First-principles data

Cu4GeHg2S4Se4Si (P1); DFT (r2SCAN) (remark: doubtful: the gap is so narrow that the bands may be inverted); directionally averaged hole effective mass (harmonic mean) 0.190 m_e
SiGeS4 (P21); DFT (r2SCAN); directionally averaged hole effective mass (harmonic mean) 1.553 m_e
AGSe (Pna21); r2SCAN+SOC; directionally averaged hole effective mass (harmonic mean) 0.249 m_e
AsPRh (P21/c); LAK; directionally averaged hole effective mass (harmonic mean) 0.276 m_e
AgB2CuS4 (I-4); DFT (r2SCAN); directionally averaged hole effective mass (harmonic mean) 0.846 m_e; Voigt–Reuss–Hill shear modulus 44.61 GPa; Young's modulus E in the Hill approximation 117.9 GPa; formation energy referenced to the I-42d phases of CuBS2 and AgBS2 33.86 meV per atom; ν_VRH 0.321; isotropic aggregate VP 6.195 km/s
Cd8O16Ti3Zr (P2); DFT (PBEsol); directionally averaged hole effective mass (harmonic mean) 1.518 m_e; median of the energy distribution of optical transitions 5.865 eV; formation energy referenced to the P4322 phases of Cd2TiO4 and Cd2ZrO4 3.152 meV per atom
GaNaSi (P63/mmc); r2SCAN+D3(BJ); directionally averaged hole effective mass (harmonic mean) 0.200 m_e
Cd5Hg3O8 (P1); r2SCAN+D3(BJ) (remark: doubtful); directionally averaged hole effective mass (harmonic mean) 1.045 m_e
AlSc3Se4Te2 (C2); DFT (PBEsol); directionally averaged hole effective mass (harmonic mean) 0.240 m_e; Voigt–Reuss–Hill shear modulus 27.17 GPa; Young's modulus E in the Hill approximation 67.97 GPa; max. Γ phonon freq. (computed cell) 298.7 1/cm; formation energy referenced to the Immm phases of Sc2Se2Te and Al2Se2Te 23.05 meV per atom; ν_VRH 0.251
Li6NbO8Ta (Pm); DFT (r2SCAN) (remark: doubtful); directionally averaged hole effective mass (harmonic mean) 4.131 m_e
magnesium iodide (P3m1), free-standing 2D crystal, 1 ML; optB86b-vdW; directionally averaged hole effective mass (harmonic mean) 0.606 m_e
Ti2GeO6 (C2/c); SG4 (remark: doubtful); directionally averaged hole effective mass (harmonic mean) 6.960 m_e
Br3IK2 (C2/m); DFT (PBEsol) (remark: doubtful); directionally averaged hole effective mass (harmonic mean) 2.517 m_e
MgSe4SiTl2 (I-42m); LAK; directionally averaged hole effective mass (harmonic mean) 0.688 m_e
Mg2Zn3Se4Te (R3m); DFT (r2SCAN); directionally averaged hole effective mass (harmonic mean) 0.468 m_e
CdPbSe4Sn2 (C2/m); DFT (LDA) (remark: doubtful: the gap is so narrow that the bands may be inverted); directionally averaged hole effective mass (harmonic mean) 0.164 m_e
Ba3F3N (P21/m); DFT (LDA); directionally averaged hole effective mass (harmonic mean) 2.948 m_e
dicalcium manganate (Pbam); DFT (PBEsol) (remark: doubtful); directionally averaged hole effective mass (harmonic mean) 2.297 m_e
GeSe (R-3m), sheet, 3 layers; rVV10; directionally averaged hole effective mass (harmonic mean) 0.376 m_e
Al3GaIn4S6Se2, free-standing 2D crystal; DFT (r2SCAN) (remark: doubtful); directionally averaged hole effective mass (harmonic mean) 3.176 m_e
CdMg2O4Zn (I-42m); DFT (r2SCAN); directionally averaged hole effective mass (harmonic mean) 0.847 m_e
FHMgO (Pmn21); DFT (PBEsol) (remark: doubtful); directionally averaged hole effective mass (harmonic mean) 1.634 m_e
MoS6SrW (C2); DFT (r2SCAN) (remark: doubtful); directionally averaged hole effective mass (harmonic mean) 0.641 m_e
lithium aluminum selenide (I-42d); DFT (r2SCAN); directionally averaged hole effective mass (harmonic mean) 0.600 m_e